1. amorphous InGaZnO4 (cooled at 3 K/ps), In atom (with a share of the trapped electrons; neighbours O at 2.07, 2.15, 2.25 and 2.35 Å; nearest metal In at 2.80 Å; 2.66 Å from the defect) at interstitial H (charge -1; as a hydroxyl; nearest metals Ga at 2.4 Å, Ga at 2.5 Å, Zn at 2.5 Å, Ga at 2.6 Å and In at 2.7 Å): DFT-r2SCAN (remark: not checked against measurements; a learned potential made the glass; metals trap two of the electrons, and in HSE06 such forms are almost never as stable as charge +1; includes a lasting rearrangement of the glass; without the cell's charged background, about 0.2 eV higher per unit of positive charge; with the core hole its sign may differ) initial-state In 1s binding-energy shift (relative to its element's mean in the defect-free film) 0.23 eV, initial-state In 1s binding-energy shift (relative to the same atom without the defect) 0.35 eV
2. amorphous 4:2:3 indium-gallium-zinc oxide, In atom (bonded to 5 O; 3.47 Å from the defect) at an O vacancy (charge +2; the missing O was bonded to 2 In and 2 Zn; nearest metals In at 2.2 Å, Zn at 2.3 Å, Zn at 2.4 Å, In at 2.5 Å and In at 3.4 Å): DFT-r2SCAN (remark: not checked against measurements; a learned potential made the glass; without the cell's charged background, about 0.2 eV higher per unit of positive charge; with the core hole its sign may differ) initial-state In 1s binding-energy shift (relative to its element's mean in the defect-free film) 0.20 eV, initial-state In 1s binding-energy shift (relative to the same atom without the defect) 0.24 eV